crystal & case & method & remark & ΔE_rem (minimum over sites found, any ligands supplied by the surface) [eV] \\
\hline
Ge(111) with one H on every top Ge atom after H→Cl exchange of 2.4 per nm² & removal of one surface atom as GeCl2(g), surface area of 1.25 nm² per cell & r²SCAN+rVV10 & not checked against measurements; an upper bound & 4.86 \\